Computed values

formula; space group; theory; result; observed
InCrTeO6; P-31c; r2SCAN+U shifted to the HSE06 gap; "refractive index at 589 nm (across c) 2.10; refractive index at 589 nm (along c) 1.98"; -
Na3Pr2NdSe6; C2/m; r2SCAN+rVV10 shifted to the HSE06 gap; "refractive index at 589 nm (perpendicular to the ab plane) 2.46; refractive index at 589 nm (along b) 2.64; refractive index at 589 nm (along a) 2.64"; -
fergusonite LaNbO4; C2/c; r2SCAN shifted to the HSE06 gap; "refractive index at 589 nm (along b) 2.08; refractive index at 589 nm (nearly perpendicular to the bc plane) 2.12; refractive index at 589 nm (at 9° from c) 2.17"; refractive index = 2.187 (fergusonite, single crystal, greatest principal value)
Ca11GaSb9; Iba2; r2SCAN+rVV10 shifted to the HSE06 gap; "refractive index at 589 nm (along a) 4.39; refractive index at 589 nm (along b) 5.23; refractive index at 589 nm (along c) 4.30"; -
TiV3Sb2(PO4)6; P1; r2SCAN+U shifted to the HSE06 gap; "refractive index at 589 nm (at 38° from a) 1.56; refractive index at 589 nm (at 57° from a) 1.73; refractive index at 589 nm (at 25° from c) 1.80"; -
RbSnBrCl2; P21/m; r2SCAN+rVV10 shifted to the HSE06 gap; "refractive index at 589 nm (nearly perpendicular to the ab plane) 1.88; refractive index at 589 nm (along b) 1.95; refractive index at 589 nm (at 3° from a) 2.25"; -
Ge(TeO3)2; P21/c; r2SCAN shifted to the HSE06 gap; "refractive index at 589 nm (along b) 1.93; refractive index at 589 nm (nearly perpendicular to the ab plane) 1.94; refractive index at 589 nm (at 3° from a) 2.00"; -
CsSb2S4; P-1; r2SCAN+rVV10 shifted to the HSE06 gap; "refractive index at 589 nm (at 19° from a) 2.70; refractive index at 589 nm (at 18° from b) 3.14; refractive index at 589 nm (at 29° from c) 3.23"; -
KNpCl5; C2/c; r2SCAN+rVV10 shifted to the HSE06 gap; "refractive index at 589 nm (at 13° from c) 1.70; refractive index at 589 nm (along b) 1.78; refractive index at 589 nm (at 37° from a) 1.79"; -
Ca2CoScO6; P21/c; r2SCAN+U shifted to the HSE06 gap; "refractive index at 589 nm (at 23° from c) 3.76; refractive index at 589 nm (at 15° from b) 3.89; refractive index at 589 nm (at 58° from a) 3.95"; -
AgZnF5; P-1; r2SCAN shifted to the HSE06 gap; "refractive index at 589 nm (at 51° from b) 1.65; refractive index at 589 nm (at 42° from c) 2.37; refractive index at 589 nm (at 28° from a) 3.21"; -
Sr2PdSnO6; P21/c; r2SCAN shifted to the HSE06 gap; "refractive index at 589 nm (along b) 2.80; refractive index at 589 nm (at 54° from a) 2.81; refractive index at 589 nm (at 19° from c) 2.84"; -
LiAgPdBr6; P-31c; r2SCAN+rVV10 shifted to the HSE06 gap; "refractive index at 589 nm (across c) 2.43; refractive index at 589 nm (along c) 2.06"; -
BaSc2(SeO3)4; P-1; r2SCAN shifted to the HSE06 gap; "refractive index at 589 nm (at 21° from b) 1.78; refractive index at 589 nm (at 15° from c) 1.87; refractive index at 589 nm (at 7° from a) 1.91"; -
Rb2WF7; Pmn21; r2SCAN+U shifted to the HSE06 gap; "refractive index at 589 nm (along a) 1.53; refractive index at 589 nm (along b) 1.54; refractive index at 589 nm (along c) 1.52"; -
Rb2B2S7; C2/c; r2SCAN+rVV10 shifted to the HSE06 gap; "refractive index at 589 nm (at 11° from c) 1.98; refractive index at 589 nm (along b) 1.99; refractive index at 589 nm (at 44° from a) 2.32"; -
U3O8(OH)2; P-1; r2SCAN shifted to the HSE06 gap+SOC; "refractive index at 589 nm (at 24° from b) 1.96; refractive index at 589 nm (at 48° from a) 2.00; refractive index at 589 nm (at 40° from c) 2.05"; -
Sr2Cr(CO3)F5; P21/c; r2SCAN+U shifted to the HSE06 gap; "refractive index at 589 nm (along b) 1.52; refractive index at 589 nm (at 33° from a) 1.59; refractive index at 589 nm (at 48° from c) 1.62"; -
Ba2TeI2; P-3m1; r2SCAN+rVV10 shifted to the HSE06 gap; "refractive index at 589 nm (across c) 2.15; refractive index at 589 nm (along c) 2.11"; -
LiBiSe2; R-3m; r2SCAN shifted to the HSE06 gap; "refractive index at 589 nm (across c) 4.22; refractive index at 589 nm (along c) 3.89"; -
KBa2BiO5; Immm; r2SCAN shifted to the HSE06 gap; "refractive index at 589 nm (along a) 1.99; refractive index at 589 nm (along b) 2.00; refractive index at 589 nm (along c) 2.07"; -
CsRa2BiO5; Immm; r2SCAN shifted to the HSE06 gap; "refractive index at 589 nm (along a) 2.08; refractive index at 589 nm (along b) 2.09; refractive index at 589 nm (along c) 2.16"; -
Mg3CoO4; Cmmm; r2SCAN+U shifted to the HSE06 gap; "refractive index at 589 nm (along a) 1.81; refractive index at 589 nm (along b) 1.81; refractive index at 589 nm (along c) 1.82"; -
K2Tl2PtO6; C2/m; r2SCAN shifted to the HSE06 gap; "refractive index at 589 nm (perpendicular to the ab plane) 2.03; refractive index at 589 nm (along b) 2.48; refractive index at 589 nm (along a) 2.49"; -
NbVRu2Sb2; Pm; r2SCAN shifted to the HSE06 gap; "refractive index at 589 nm (along b) 7.18; refractive index at 589 nm (at 7° from a) 7.35; refractive index at 589 nm (nearly perpendicular to the ab plane) 7.42"; -
WMo2Se6; P3m1; r2SCAN+rVV10 shifted to the HSE06 gap; "refractive index at 589 nm (across c) 4.64; refractive index at 589 nm (along c) 3.26"; -
MgCrSi2O6; C2/c; r2SCAN+U shifted to the HSE06 gap; "refractive index at 589 nm (at 34° from a) 1.71; refractive index at 589 nm (along b) 1.73; refractive index at 589 nm (at 47° from c) 1.73"; -
NaCu4O(PO4)2Cl; P21/c; r2SCAN shifted to the HSE06 gap; "refractive index at 589 nm (at 33° from c) 1.85; refractive index at 589 nm (at 52° from a) 1.89; refractive index at 589 nm (along b) 1.90"; -
dolomite (CaMg(CO3)2); -; r2SCAN shifted to the HSE06 gap; "refractive index at 589 nm (across c) 1.70; refractive index at 589 nm (along c) 1.52"; refractive index = 1.679 (dolomite, at 589 nm, in the basal plane), refractive index = 1.502 (dolomite, at 589 nm, along c)
Ag3FeV2O8; C2/c; r2SCAN+U shifted to the HSE06 gap; "refractive index at 589 nm (nearly perpendicular to the bc plane) 2.39; refractive index at 589 nm (nearly perpendicular to the ac plane) 2.41; refractive index at 589 nm (at 4° from c) 2.48"; -
AgCuIn2S4; I-4; r2SCAN shifted to the HSE06 gap; "refractive index at 589 nm (across c) 2.78; refractive index at 589 nm (along c) 2.69"; -
K2Cu2PdBr6; C2/m; r2SCAN+rVV10 shifted to the HSE06 gap; "refractive index at 589 nm (at 9° from a) 2.00; refractive index at 589 nm (nearly perpendicular to the ab plane) 3.00; refractive index at 589 nm (along b) 4.32"; -